First-principles data

compound & symmetry & system & theory & remark & result \\
\hline
Na2O & Fm-3m & +2.4% uniaxial strain along [111] & GGA-PBE & - & strain energy E$_{s}$ 1.417 meV per atom; uniaxial stress (tension positive) 1.343 GPa \\
rutile (TiO$_{2}$) & - & +1.5% [001] uniaxial strain, lateral dimensions fixed & GGA-PBEsol & - & strain energy E$_{s}$ 3.537 meV per atom; uniaxial stress (tension positive) 7.159 GPa \\
marcasite FeS$_{2}$ & - & -0.8% strain applied along the [001] axis & DFT-LDA & - & strain energy E$_{s}$ 0.823 meV per atom; uniaxial stress (tension positive) -2.421 GPa \\
Ti5Ga4 & P63/mcm & -1.6% biaxial strain in the (0001) plane & PET-MAD-S 1.6 (machine-learned potential) & - & strain energy E$_{s}$ 7.179 meV per atom; direction-averaged in-plane stress σ$_{ip}$ (positive for tension) -4.727 GPa \\
ScAlB2N4 & Pm & -2% uniaxial strain along [001] & SevenNet-0 (machine-learned potential) & - & strain energy E$_{s}$ 3.050 meV per atom; uniaxial stress (tension positive) -5.624 GPa \\
InGaAl2P4 & P3m1 & +3% biaxial strain in the (0001) plane & PW91 & - & strain energy E$_{s}$ 19.70 meV per atom; direction-averaged in-plane stress σ$_{ip}$ (positive for tension) 4.537 GPa \\
HfZrTi$_{2}$Mo$_{2}$N$_{6}$ & Pm, monoclinic & biaxially strained by +2% in the (001) plane & PET-OMAD-S (machine-learned potential) & - & strain energy E$_{s}$ 9.029 meV per atom; direction-averaged in-plane stress σ$_{ip}$ (positive for tension) 6.899 GPa \\
zinc blende AlP & - & biaxially strained by -1.2% in the (110) plane & PBE+D3(BJ) & - & strain energy E$_{s}$ 3.276 meV per atom; direction-averaged in-plane stress σ$_{ip}$ (positive for tension) -2.172 GPa \\
CoNi$_{3}$Al$_{4}$ & R$\bar{3}$m, rhombohedral & biaxially strained by +3% in the (0001) plane & CHGNet 0.3.0 (machine-learned potential) & - & strain energy E$_{s}$ 16.91 meV per atom; direction-averaged in-plane stress σ$_{ip}$ (positive for tension) 7.585 GPa \\
MgCd$_{3}$Zn$_{2}$O$_{6}$ & Cm, monoclinic & biaxially strained by +0.8% in the (001) plane & SevenNet-l3i5 (machine-learned potential) & - & strain energy E$_{s}$ 0.782 meV per atom; direction-averaged in-plane stress σ$_{ip}$ (positive for tension) 1.063 GPa \\
BaSrBi$_{6}$ & P4/mmm, tetragonal & -1% strain applied along the [100] axis & PET-OMAD-S (machine-learned potential) & - & strain energy E$_{s}$ 0.348 meV per atom; uniaxial stress (tension positive) -0.354 GPa \\
GeHf$_{3}$O$_{8}$ & C2, monoclinic & applied [001]–[010] shear of +2.25% & WC & doubtful: it includes the strain energy of another functional's geometry & strain energy E$_{s}$ 0.811 meV per atom \\